crystal  case  functional  remark  mean size of the quadrupole coupling C_Q of ⁷¹Ga, highest of 8 quenched samples [MHz]  1σ spread of the average magnitude of the ⁷¹Ga nuclear quadrupole coupling constant (C_Q) over 8 quenched structures [MHz]
amorphous In-Ga oxide (In:Ga = 1:1)  defect-free  LAK on r²SCAN geometries  such values missed their lab check; a learned potential made the glass  17.7  0.9